ZrSiO4 (zirconium silicate) (space group I41/amd), complex formed by a zirconium vacancy defect and fluorine replacing oxygen, charge 0, spin 1/2, about C1 symmetry, nucleus: Zr with 8 O at 2.13 to 2.28 Å, 4.16 Å from the atom with the most spin | PBEsol on HSE06 geometries (remark: this charge is never the stable one) | quadrupole interaction constant eQV_zz/h for zirconium-91 -15.1 MHz | spin density integrated over the atom's Voronoi cell 0.000 electrons
GaN:Zn,Mo (37.5 and 12.5 cat%, respectively), layered hexagonal structure with the layers fixed flat, no applied stress, one SQS realization with cell contents Ga24Zn18Mo6N48 | r²SCAN+rVV10 (remark: an electronic state is unsure) | volume/cation 22.91 Å³ | c-to-a ratio 1.423 | net spin moment per supercell from a spin-parallel start 2 μB
amorphous In-Ga oxide (In:Ga = 1:2), Ga atom (bonded to 4 O; 2.47 Å from the defect) at interstitial H (charge -1; as a hydroxyl; nearest metals Ga at 2.4 Å, Ga at 2.4 Å, Ga at 2.5 Å, Ga at 2.7 Å and In at 2.9 Å) | LAK on r²SCAN geometries (remark: such values missed their lab check; a learned potential made the glass; metals trap two of the electrons, and in HSE06 such forms are almost never as stable as charge +1; includes a lasting rearrangement of the glass) | quadrupole interaction constant C_Q of the ⁷¹Ga nucleus -11.3 MHz
SiO2 on Si0.75Ge0.25(001) strained to Si, Si atom (bonded to 4 Si at 2.35 to 2.37 Å; 2.4 Å from the defect's centre; 2.0 Å into the Si0.75Ge0.25 from the interface) at a Si vacancy (charge -1; spin moment 1 μB; 3.4 Å into the Si0.75Ge0.25 from the interface) in a stack | PBEsol ΔSCF on HSE06 geometries (remark: atoms' shifts narrowly missed their lab check; one small model of the interface; the alloy is an ordered stand-in; atoms move off their sites; a bond of the stack has broken; the defect has rebonded away from its first site; the frozen core made Si's shifts 12% too large in test molecules) | initial-state component of the Si 2p binding-energy shift, referenced to the average peak position inside the pristine Si0.75Ge0.25 -0.69 eV | Si 2p core-level shift due to final-state screening, measured from the interior average of the Si0.75Ge0.25 with the defect absent 0.10 eV